Q: What does HISS give for O at an interstitial site in amorphous In-Zn oxide (In:Zn = 1:2 at. ratio) (at a site where it rests at charge 0 as a peroxide ion, with O bonded to Zn at 2.05 Å, Zn at 2.05 Å, Zn at 2.09 Å, and O bonded to Zn at 2.04 Å, In at 2.19 Å) (remark: a learned potential made the glass; not checked against measurements, and a related check on crystals missed; one site in one model)?
A: The transition level below conduction band (0/-2) is 0.98 eV and the transition level above valence band (0/-2) is 1.92 eV.

Q: What does ωB97M-V//ωB97X-D3(BJ) give for gaseous ZrMe2 (name: dimethylzirconium) (remark: a ground state's spin is unsure)?
A: The change in the cation's energy on relaxing from the neutral's geometry is -0.17 eV and the change in the anion's energy on relaxing from the neutral's geometry is -0.06 eV.

Q: What does r²SCAN with HSE06 band edges give for Ni replacing Ge (Ni_Ge) in zinc-blende Ge₀.₅Si₀.₅ in F4̄3m (remark: a further charge may be stable; a charge may not be stable; this method missed its lab check)?
A: The lowest stable charge is -2 e.

Task: estimate the PBE0-D3(BJ) result for gaseous Ag(mmp) (mmp: 1-methoxy-2-methyl-2-propoxo).
Answer: dipole moment 4.19 D, HOMO energy -5.96 eV, theoretical HOMO-LUMO gap 3.64 eV, zero-point energy 413.5 kJ/mol, standard entropy at 298 K 426 J/(mol K) and harmonic wavenumber of the strongest infrared band 1164 cm-1

Task: estimate the transition-state theory on PBE0-D3(BJ) result for the gas-phase reaction ZrH4 + NH3 → ZrH3(NH2) + H2 (remark: not checked against measurements; the reactants first form a complex; the barrier from the reactants' complex may be much higher).
Answer: log10 of the rate per molecule in s⁻¹ under 100 Pa of the co-reactant (400 °C) 6.9

Task: estimate the B3LYP-D4/C-PCM result for the first transition state in the aqueous cleavage of the Si-O bond of Si(OSiH3)2(CH3)-OSiH3 (a cluster model of a low-k organosilicate) by water (helped by ethylenediamine) (3 further explicit waters, etchant at 1 mol/L, associative path; at this point: Si-O forms and H transfer).
Answer: Si-O distance (bond to the leaving group) 1.695 Å, magnitude of the imaginary frequency 625 cm-1, Si-O distance (forming bond) 1.908 Å and angle between the forming bond and the bond to the leaving group 86 degrees

Q: What does optB88-vdW//rev-vdW-DF2 give for the conversion of adsorbed CH₂CHC(O)CCHC and adsorbed oxygen into adsorbed CHCHC(O)CCHC and adsorbed OH on Mo(110) (remark: not checked against measurements)?
A: The reaction energy (each species adsorbed separately) is 0.64 eV.

Q: What does ωB97M-V//ωB97X-D3(BJ) give for the gas-phase dissociative ionization e⁻ + Rh(acac)(C2H4)2 → Rh(acac)(C2H4)⁺ + C2H4 + 2 e⁻ (acac: acetylacetonato) (remark: not checked against measurements)?
A: The thermochemical threshold energy at 0 K is 8.64 eV.

Q: What does PBE0-D3(BJ)//ωB97X-D3(BJ) give for the gas-phase DI channel e⁻ + BClI → 2e⁻ + BI⁺ + Cl (remark: not checked against measurements)?
A: The thermochemical threshold energy at 0 K is 13.05 eV.

Task: estimate the r²SCAN result for Sb replacing La (Sb_La) in hexagonal La₂O₃ in P3̄m1 (charge 0, atom: Sb with 4 O at 2.05 to 2.14 Å, part of the defect).
Answer: Bader charge of Sb (ground state) 1.87 e

Q: What does transition-state theory on ωB97M-V//r²SCAN+rVV10 give for the reaction O-H* + Hf(MeCp)2Me(OMe) → O-Hf(MeCp)2Me* + MeOH (Hf(MeCp)2Me(OMe) = methoxo(methyl)bis(methylcyclopentadienyl)hafnium) at a full inhibitor layer of bis(dimethylamino)dimethylsilane (bound by SiMe2(NMe2)2 + H* → SiC4H12N* + C2H7N; 1.7 per nm²), less one molecule per cell, on amorphous HfO₂ with 6.7 OH/nm² (1.19 nm² slab cell, gas phase at 10 Pa) (remark: not checked against measurements; a spectator ligand has slipped on or left its metal; one patch of a glass that a learned potential made; with estimated vibrations)?
A: The log10 of the net rate per site in s⁻¹, ignoring competing reactions (150 °C) is -2.2, the log10 of the net rate per site in s⁻¹, ignoring competing reactions (250 °C) is -0.8 and the log10 of the net rate per site in s⁻¹, ignoring competing reactions (350 °C) is -1.4.

Task: estimate the HSE06 result for the vacancy–Sn complex (Vac_Ga–Sn_Ga) in wurtzite GaN in P6₃mc (charge -1, spin 1/2, about C1 symmetry, nucleus: N with 4 Ga at 1.94 to 1.96 Å, 2.97 Å from the atom with the most spin, the lower in isotropic coupling's size of 2 such).
Answer: isotropic ¹⁴N hyperfine coupling a 5.09 MHz, axial ¹⁴N hyperfine coupling b (A∥ = a + 2b) 1.95 MHz, quadrupole coupling eQVzz/h of ¹⁴N 0.06 MHz, net spin on the atom (in its Voronoi cell) 0.034 electrons, net s spin on the atom (in its PAW sphere) 0.002 electrons and net p spin on the atom (in its PAW sphere) 0.025 electrons

Task: estimate the HSE06 + Boltzmann transport with a constant mean free path result for tetragonal YC2 in I4/mmm (r2SCAN structure) (remark: not checked against measurements).
Answer: transverse orbital magnetoresistance Δρ/ρ (averaged over three axes, with field times mean free path at 100 T nm) 0.90 %, transverse orbital magnetoresistance Δρ/ρ (averaged over three axes, with field times mean free path at 1000 T nm) 15 %, longitudinal orbital magnetoresistance Δρ/ρ (averaged over three axes, with field times mean free path at 100 T nm) 0.16 % and longitudinal orbital magnetoresistance Δρ/ρ (averaged over three axes, with field times mean free path at 1000 T nm) 3.5 %

Q: What does r²SCAN give for an In atom (bonded to 5 O; 3.86 Å from the defect) at an O vacancy holding one H (charge -1; as H on metal; the missing O was bonded to 1 In and 3 Zn; nearest metals Zn at 1.5 Å, Zn at 1.8 Å, In at 2.0 Å, Zn at 2.5 Å and Zn at 3.1 Å) in In-Zn-O in the amorphous phase (In:Zn at. ratio 1:3) (remark: not checked against measurements; a learned potential made the glass; it may ionize in a larger cell; metals trap two of the electrons, and in HSE06 such forms are almost never as stable as charge +1; without the cell's charged background, about 0.2 eV higher per unit of positive charge; with the core hole its sign may differ)?
A: The initial-state In 1s binding-energy shift (relative to its element's mean in the defect-free film) is 0.21 eV and the initial-state In 1s binding-energy shift (relative to the same atom without the defect) is 0.04 eV.

Task: estimate the B2GP-PLYP-D3(BJ)//ωB97X-D3(BJ) result for the gas-phase dissociative electron attachment e⁻ + AlMeEt → AlEt + CH3⁻ (remark: not checked against measurements).
Answer: thermochemical threshold energy at 0 K 1.94 eV

Q: What does RPBE on r²SCAN+rVV10 geometries give for one Sc atom on free-standing monolayer GaS with one S vacancy in the upper face (remark: the same calculation in r2SCAN+rVV10 missed its lab check)?
A: The binding energy (at its deepest site, against the free atom, positive if bound) is 3.71 eV, the energy relative to the free atom (at the transition state for passing through) is -1.52 eV, the energy relative to an adatom on the pristine sheet (at its deepest site) is -2.91 eV and the energy relative to an adatom on the pristine sheet (at the transition state for passing through) is -0.73 eV.

Q: What does PBEsol on r²SCAN geometries give for Ga on Ir's site at the intrinsic stacking fault on (111) in Ir in Fm-3m (remark: not checked against measurements)?
A: The segregation energy (on the site nearest the fault plane, negative if bound) is -0.285 eV.

Q: What does rev-vdW-DF2 give for splitting of CHCHCHC* into CHCHC* + CH* on the mixed cobalt/silicon-terminated CoSi(100) surface?
A: The C-C distance in the transition state (breaking bond) is 2.04 Å, the magnitude of the transition state's imaginary frequency (rigid slab) is 449 cm-1, the net Bader charge on the adsorbate in the transition state is -2.72 e and the zero-point correction to the forward barrier is -0.09 eV.

Task: estimate the PBEsol ΔSCF on r²SCAN+rVV10 geometries result for a surface Al atom (bonded to 3 N and F; 1.8 Å below the adsorbate-free surface's top heavy atom) beside reacted AlMe2Cl (split into C2H6Al (on Al and F) and Cl (on Al)) on AlN(0001), with three F for every four top Al atoms (coverage 1.00 per nm²) (remark: its lab check passed, but had no case like this; the slab has an unscreened polarization field; the slab's own field lowers the top's lines by roughly 0.55 eV against the substrate's; other products may be lower).
Answer: core-level Al 2p3/2 binding-energy shift (relative to the substrate's own line) 0.85 eV

Q: What does transition-state theory with Eckart tunneling on ωB97M-V//ωB97X-D3(BJ) give for the gas-phase protolysis Rh(cod)Cp + CH3OH → Rh(CH3O)(cod) + CpH (cod: 1,5-cyclooctadiene) (remark: this method missed its lab check on rates)?
A: The log10 of the rate constant in cm³ molecule⁻¹ s⁻¹ (100 °C, high-pressure limit) is -31.9, the log10 of the rate constant in cm³ molecule⁻¹ s⁻¹ (200 °C, high-pressure limit) is -28.0, the log10 of the rate constant in cm³ molecule⁻¹ s⁻¹ (300 °C, high-pressure limit) is -25.7 and the log10 of the rate constant in cm³ molecule⁻¹ s⁻¹ (400 °C, high-pressure limit) is -24.0.

Q: What does ωB97M-V//ωB97X-D3(BJ) give for the gas-phase dissociation Nb(NEt2) → Nb + NEt2 (remark: not checked against measurements)?
A: The bond dissociation energy at 0 K is 3.29 eV.

Q: What does HISS give for interstitial hydrogen close to the interface of SiO₂ with the (001) face of silicon (model 3) (depth 8.3 Å in Si (interface 1), bonded to 2 Si in charge state +1 and to 1 Si in charge state -1) (remark: one site in one model; the same calculation in HSE06 missed its lab check)?
A: The transition level above valence band of Si (+1/-1) is 1.04 eV.

Task: estimate the transition-state theory on r²SCAN+rVV10 result for tricarbonyl(trimethylenemethane)ruthenium adsorbed on a full inhibitor layer of trichloro(propyl)silane (bound by Si(nPr)Cl3 → SiC3H7Cl* + 2 Cl*; 1.3 per nm²), less one molecule per cell, on bare Ru(0001) (1.57 nm² cell, gas at 10 Pa) (remark: not checked against measurements; with estimated vibrations).
Answer: log10 of the equilibrium fractional coverage by the intact molecule, ignoring reactions (250 °C) 0.0

Task: estimate the r²SCAN + T-matrix and Boltzmann transport result for Ag on In's site in zinc-blende InP in F-43m (charge -2, no free-carrier scattering, 1e20 defects/cm³) (remark: this method missed its lab check on dopants that give free carriers; the change in the bonds probably reaches beyond the atoms calculated).
Answer: mean phonon-defect scattering rate from the mass change alone (0.5 THz) 0.00019 ns⁻¹, mean phonon-defect scattering rate from the mass change alone (1 THz) 0.0044 ns⁻¹, mean phonon-defect scattering rate from the mass change alone (1.5 THz) 0.050 ns⁻¹, mean phonon-defect scattering rate from the mass change alone (2 THz) 0.42 ns⁻¹ and mean phonon-defect scattering rate from the mass change alone (3 THz) 0.58 ns⁻¹